DFT results

CuPt2F12 (space group P-1) by r2SCAN+rVV10 (remark: The free layer's work function lies outside the usual range, so it may be wrong) => exfoliation energy normalised by in-plane area 21.1 meV/Å^2, E$_{exf}$ per atom 32 meV atom⁻¹, N(E$_F$) of the monolayer 0.68 per eV per atom, work function of the layer 9.44 eV
VTcSe4 (space group Cm) by r2SCAN+rVV10 => exfoliation energy normalised by in-plane area 21.7 meV/Å^2, E$_{exf}$ per atom 68 meV atom⁻¹, vacuum potential jump across the isolated layer 0.06 eV, layer height h from lowest to highest nucleus 3.60 angstrom, centre-to-centre layer separation in the crystal 6.46 angstrom